Computed values

| crystal | system | theory | ²³Na quadrupolar coupling constant C_Q [MHz] | Voronoi spin population of the atom [electrons] |
|---|---|---|---|---|
| alpha-Al₂O₃ | Na_{Al} center, charge -1, spin 1/2, about C1 symmetry, nucleus: Na with 6 O at 2.04 to 2.25 Å, part of the defect, 2.1 Å from the atom with the most spin | DD-PBE0 on HSE06 geometries | 6.09 | 0.014 |